First-principles data

Ru2PtGa3 [No. 123] by r2SCAN -> atomic volume 13.9 Å3/atom
CoNi5 [No. 38] by r2SCAN -> total magnetic moment per atom 0.93 μ_B/atom
Al7PSb6 [No. 119], +1% [100] uniaxial strain by PBEsol -> atomic volume 28.0 Å3/atom
Hf2Cu2PbSiAs2 [No. 115] by LDA (VWN) -> average DOS within approximately ±0.2 eV of the Fermi level 0.145 states/eV per atom
thortveitite-type indium disilicate, external pressure of 10 GPa by GW (G0W0@HSE06) -> absorption edge at α = 10 μm⁻¹ 7.710 eV, reflectance at 589 nm 6.067 %, n at 589 nm 1.654, extinction coefficient k at 589 nm 0.000, n at 193 nm 1.842, extinction coefficient k at 193 nm 0.028
UAg2Si2 [No. 139] by PBEsol -> atomic volume 17.6 Å3/atom
rubidium indium molybdate [No. 164] by r2SCAN-L (remark: doubtful: it includes the strain energy of another functional's geometry) -> ΔEf -2.10 eV per atom
YCu4Al2 [No. 139] by PBEsol -> ΔEf -0.36 eV per atom
CrOCl, sheet by HSE06 -> calculated Eg 3.40 eV
RuRhNiAg [No. 35] by HSE06 (remark: doubtful: it includes the strain energy of another functional's geometry) -> ΔEf 0.46 eV per atom
Pt2Ni3Si4 [No. 156] by HISS (remark: doubtful: it relaxed to a cell whose proportions differ from the given one's by over 8%) -> calculated Eg 0.00 eV
CuSn2Te3 [Immm], +1.2% uniaxial strain along [100] by LDA -> average DOS within approximately ±0.2 eV of the Fermi level 0.416 states/eV per atom
Zr4C2PSe [No. 187], lattice parameters set to Ti4C2PSe values by HSE06 -> calculated Eg 0.00 eV
Hf2MnPt9 [No. 123], AFM, alternating (001) planes by HSE06 (remark: doubtful: it includes the strain energy of another functional's geometry) -> total energy relative to the ferromagnetically initialized calculation -36.24 meV per Mn atom
BeZnSe2 [No. 8], +0.8% [010] uniaxial strain by r2SCAN -> electron band mass 0.19 mₑ
Hf5TaVC3 [No. 156], external pressure of 1.5 GPa by WC -> average DOS within approximately ±0.2 eV of the Fermi level 0.637 states/eV per atom, spin polarisation in the vicinity of the Fermi level 4.14 %, highest spin moment of any atom 1.028 μ_B